Computed values

Task: estimate the r2SCAN result for tetragonal Cu₂BeSiTe₄ (space group I-4, #82).
Answer: enthalpy of formation -0.21 eV per atom